In0.5Ga0.5As/Al0.75Ga0.25As0.5Sb0.5 on InP(001)
functional: HSE06+SOC
ΔE_c (Al0.75Ga0.25As0.5Sb0.5 relative to In0.5Ga0.5As): 0.960 eV
ΔE_v (In0.5Ga0.5As relative to Al0.75Ga0.25As0.5Sb0.5): -0.0542 eV
computed energy gap of In0.5Ga0.5As: 0.652 eV
computed energy gap of Al0.75Ga0.25As0.5Sb0.5: 1.56 eV

In0.4375Ga0.5625Sb/In0.3125Al0.6875As0.3125Sb0.6875 on In0.25Al0.75Sb(001)
functional: HSE06+SOC
ΔE_c (In0.3125Al0.6875As0.3125Sb0.6875 relative to In0.4375Ga0.5625Sb): 0.471 eV
ΔE_v (In0.4375Ga0.5625Sb relative to In0.3125Al0.6875As0.3125Sb0.6875): 0.376 eV
computed energy gap of In0.4375Ga0.5625Sb: 0.256 eV
computed energy gap of In0.3125Al0.6875As0.3125Sb0.6875: 1.10 eV

interface of InxGa1−xAs (x = 0.8125) with In0.5Al0.1875Ga0.3125As0.625P0.375 on a (001) InP substrate
functional: HSE06+SOC
ΔE_c (In0.5Al0.1875Ga0.3125As0.625P0.375 relative to In0.8125Ga0.1875As): 0.474 eV
ΔE_v (In0.8125Ga0.1875As relative to In0.5Al0.1875Ga0.3125As0.625P0.375): 0.287 eV
computed energy gap of In0.8125Ga0.1875As: 0.421 eV
computed energy gap of In0.5Al0.1875Ga0.3125As0.625P0.375: 1.18 eV

In0.25Ga0.75As0.8125P0.1875/Al0.375Ga0.625As on GaAs(001)
functional: HSE06+SOC
ΔE_c (Al0.375Ga0.625As relative to In0.25Ga0.75As0.8125P0.1875): 0.439 eV
ΔE_v (In0.25Ga0.75As0.8125P0.1875 relative to Al0.375Ga0.625As): 0.208 eV
computed energy gap of In0.25Ga0.75As0.8125P0.1875: 1.17 eV
computed energy gap of Al0.375Ga0.625As: 1.81 eV

interface of In0.8125Al0.125Ga0.0625As with In0.25Al0.75As0.1875Sb0.8125 on a (001) In0.875Al0.125As substrate
functional: HSE06+SOC
ΔE_c (In0.25Al0.75As0.1875Sb0.8125 relative to In0.8125Al0.125Ga0.0625As): 1.13 eV
ΔE_v (In0.8125Al0.125Ga0.0625As relative to In0.25Al0.75As0.1875Sb0.8125): -0.390 eV
computed energy gap of In0.8125Al0.125Ga0.0625As: 0.559 eV
computed energy gap of In0.25Al0.75As0.1875Sb0.8125: 1.30 eV

interface of InxGa1−xAs (x = 0.875) with GaAs1−xSbx (x = 0.75) on a (001) In0.375Al0.625As substrate
functional: HSE06+SOC
ΔE_c (GaAs0.25Sb0.75 relative to In0.875Ga0.125As): 0.829 eV
ΔE_v (In0.875Ga0.125As relative to GaAs0.25Sb0.75): -0.535 eV
computed energy gap of In0.875Ga0.125As: 0.376 eV
computed energy gap of GaAs0.25Sb0.75: 0.670 eV

interface of GaAs1−xSbx (x = 0.625) with Al0.6875Ga0.3125As0.4375Sb0.5625 on a (001) InP substrate
functional: HSE06+SOC
ΔE_c (Al0.6875Ga0.3125As0.4375Sb0.5625 relative to GaAs0.375Sb0.625): 0.471 eV
ΔE_v (GaAs0.375Sb0.625 relative to Al0.6875Ga0.3125As0.4375Sb0.5625): 0.364 eV
computed energy gap of GaAs0.375Sb0.625: 0.648 eV
computed energy gap of Al0.6875Ga0.3125As0.4375Sb0.5625: 1.48 eV

interface of InxGa1−xAs (x = 0.6875) with In0.3125Al0.6875As0.625Sb0.375 on a (001) In0.75Al0.25As substrate
functional: HSE06+SOC
ΔE_c (In0.3125Al0.6875As0.625Sb0.375 relative to In0.6875Ga0.3125As): 0.995 eV
ΔE_v (In0.6875Ga0.3125As relative to In0.3125Al0.6875As0.625Sb0.375): -0.0103 eV
computed energy gap of In0.6875Ga0.3125As: 0.405 eV
computed energy gap of In0.3125Al0.6875As0.625Sb0.375: 1.39 eV

interface of InxGa1−xSb (x = 0.5) with AlAs1−xSbx (x = 0.75) on a (001) In0.25Al0.75Sb substrate
functional: HSE06+SOC
ΔE_c (AlAs0.25Sb0.75 relative to In0.5Ga0.5Sb): 0.402 eV
ΔE_v (In0.5Ga0.5Sb relative to AlAs0.25Sb0.75): 0.454 eV
computed energy gap of In0.5Ga0.5Sb: 0.271 eV
computed energy gap of AlAs0.25Sb0.75: 1.13 eV

interface of HgxCd1−xTe (x = 0.625) with CdSe1−xTex (x = 0.875) on a (001) CdTe substrate
functional: HSE06+SOC
ΔE_c (CdSe0.125Te0.875 relative to Hg0.625Cd0.375Te): 0.609 eV
ΔE_v (Hg0.625Cd0.375Te relative to CdSe0.125Te0.875): 0.323 eV
computed energy gap of Hg0.625Cd0.375Te: 0.210 eV
computed energy gap of CdSe0.125Te0.875: 1.14 eV

interface of β-(AlxGa1−x)2O3 (x = 0.125) with β-AlInxGa1−xO3 (x = 0.5) on a (010) β-AlIn0.5Ga0.5O3 substrate
functional: a dielectric-dependent hybrid+SOC
ΔE_c (β-AlIn0.5Ga0.5O3 relative to β-Al0.25Ga1.75O3): -0.126 eV
computed energy gap of β-Al0.25Ga1.75O3: 5.13 eV
computed energy gap of β-AlIn0.5Ga0.5O3: 5.14 eV

interface of ZnxCd1−xSe (x = 0.3125) with Zn0.5Cd0.4375Mg0.0625Se on a (001) ZnTe substrate
functional: HSE06+SOC
ΔE_c (Zn0.5Cd0.4375Mg0.0625Se relative to Zn0.3125Cd0.6875Se): 0.191 eV
ΔE_v (Zn0.3125Cd0.6875Se relative to Zn0.5Cd0.4375Mg0.0625Se): -0.00787 eV
computed energy gap of Zn0.3125Cd0.6875Se: 1.48 eV
computed energy gap of Zn0.5Cd0.4375Mg0.0625Se: 1.67 eV

interface of ZnxCd1−xSe (x = 0.4375) with Hg0.375Zn0.625S0.3125Te0.6875 on a (001) Zn0.4375Cd0.5625Se substrate
functional: HSE06+SOC
ΔE_c (Hg0.375Zn0.625S0.3125Te0.6875 relative to Zn0.4375Cd0.5625Se): 3e-05 eV
ΔE_v (Zn0.4375Cd0.5625Se relative to Hg0.375Zn0.625S0.3125Te0.6875): -0.840 eV
computed energy gap of Zn0.4375Cd0.5625Se: 1.69 eV
computed energy gap of Hg0.375Zn0.625S0.3125Te0.6875: 0.849 eV

interface of LaxBi1−xScO3 (x = 0.5) with calcium stannate on a (001) GdScO3 substrate
functional: a dielectric-dependent hybrid+SOC
remark: this method failed a lab check: barrier for electrons
ΔE_c (CaSnO3 relative to La0.5Bi0.5ScO3): -0.474 eV

BiAl0.25Ga0.75O3/KTa0.75Nb0.25O3 on SrTiO3(001)
functional: a dielectric-dependent hybrid+SOC
remark: this method failed a lab check: barrier for electrons
ΔE_c (KTa0.75Nb0.25O3 relative to BiAl0.25Ga0.75O3): -0.362 eV

interface of indium phosphide with GaAs0.3125P0.25Sb0.4375 on a (001) InP substrate
functional: HSE06+SOC
ΔE_c (GaAs0.3125P0.25Sb0.4375 relative to InP): 0.212 eV
ΔE_v (InP relative to GaAs0.3125P0.25Sb0.4375): -0.759 eV
computed energy gap of InP: 1.38 eV
computed energy gap of GaAs0.3125P0.25Sb0.4375: 0.838 eV